HSE06+SOC predicts that WSeS (P-3m1) has an intrinsic a-axis conductivity per unit relaxation time (σa/τ) at T = 600 K of 0.0012 ×10¹⁸ per Ω m s and an intrinsic a-axis conductivity per unit relaxation time (σa/τ) at T = 900 K of 0.039 ×10¹⁸ per Ω m s.
r2SCAN+SOC predicts that LuHCl (R-3m, No. 166) (remark: The undoped crystal's own electrons and holes change the coefficient by 10 μV/K or more up to 10²⁰ per cm³ at 300 K, up to 10²⁰ at 600 K and up to 10²⁰ at 900 K, and the second set's often at heavier doping and lower temperature too. Those values, of which some even have their sign reversed, hang on the overlap, and on giving electrons and holes the same relaxation time. r2SCAN can close a real gap. HSE06 gives these bands no gap) has a relaxation-time-normalized electrical conductivity of the undoped crystal at 300 K of 52 ×10¹⁸ per Ω m s, a relaxation-time-normalized electrical conductivity of the undoped crystal at 600 K of 52 ×10¹⁸ per Ω m s and a relaxation-time-normalized electrical conductivity of the undoped crystal at 900 K of 54 ×10¹⁸ per Ω m s.